First-principles data

Within DFT-PBEsol, CaPdAs [P-6m2, hexagonal] is found to have a phonon contribution to the basal-plane electrical resistivity at 300 K of 15.80 μΩ-cm, a phonon contribution to the c-axis resistivity at 300 K of 62.79 μΩ-cm, an e-ph coupling constant of 0.523 and an electron mean free path at 300 K of 6.590 nm.

AgCu5 [P-62m] was studied in DFT-r2SCAN, where its phonon contribution to the basal-plane electrical resistivity at 300 K equals 2.952 μΩ-cm, its phonon contribution to the c-axis resistivity at 300 K equals 2.799 μΩ-cm, its e-ph coupling constant equals 0.189 and its electron mean free path at 300 K equals 27.30 nm.

LiAu$_{2}$ZnAl [P3m1, trigonal] was studied in DFT-r2SCAN, where its phonon contribution to the basal-plane electrical resistivity at 300 K equals 11.97 μΩ-cm, its phonon contribution to the c-axis resistivity at 300 K equals 9.047 μΩ-cm, its e-ph coupling constant equals 0.517 and its electron mean free path at 300 K equals 10.44 nm.

LiAgCu [P3m1, trigonal] was studied in DFT-r2SCAN, where its phonon contribution to the basal-plane electrical resistivity at 300 K equals 5.668 μΩ-cm, its phonon contribution to the c-axis resistivity at 300 K equals 15.47 μΩ-cm, its e-ph coupling constant equals 0.378 and its electron mean free path at 300 K equals 12.64 nm.